First-principles data

Crystal, Symmetry, Method, "Electrons per atom (filled shells, Ho 5d)", "Band centre from the Fermi level (filled shells, Ho 5d) [eV]", "Electrons per atom (filled shells, Cu 3d)", "Band centre from the Fermi level (filled shells, Cu 3d) [eV]", "Electrons per atom (filled shells, Al 3p)", "Band centre from the Fermi level (filled shells, Al 3p) [eV]"
HoCu4Al8, I4/mmm, r2SCAN meta-GGA, 2.6, -2.87, 9.7, -4.43, 2.3, -4.47